According to r2SCAN+D3(BJ), BiSbSeTe₂ in P2/m has a mean Sb–neighbor distance (6 nearest neighbors) of 3.011 angstrom. At the r2SCAN+D3(BJ) level, Sb₄SSeTe₄ in Cm shows a mean Sb–neighbor distance (6 nearest neighbors) of 3.014 angstrom. According to HSE, BiSbSe3 in P21/m has a mean Sb–neighbor distance (6 nearest neighbors) of 2.910 angstrom. At the r²SCAN level, Ca₂HfZrSb₄ in P2/m shows a mean Sb–neighbor distance (6 nearest neighbors) of 3.047 angstrom. According to r²SCAN, Au₃Sn₆BiSb₂ in C2/m has a mean Sb–neighbor distance (6 nearest neighbors) of 3.062 angstrom and a mean Bi–neighbor distance (6 nearest neighbors) of 3.139 angstrom. At the r2SCAN+D3(BJ) level, BiSb₃Se₄Te₂ in Cm shows a mean Sb–neighbor distance (6 nearest neighbors) of 2.939 angstrom and a mean Bi–neighbor distance (6 nearest neighbors) of 3.033 angstrom. According to r²SCAN, Sc₆Sb₂PS₃ in C2/m has a mean Sb–neighbor distance (6 nearest neighbors) of 2.850 angstrom. According to GGA-PBEsol, In6P3SbAs2 in C2/m has a mean Sb–neighbor distance (6 nearest neighbors) of 2.966 angstrom and a mean As–neighbor distance (6 nearest neighbors) of 2.857 angstrom. At the r²SCAN level, Ba₆BiSb₂Br₃ in C2/m shows a mean Sb–neighbor distance (6 nearest neighbors) of 3.426 angstrom and a mean Bi–neighbor distance (6 nearest neighbors) of 3.460 angstrom.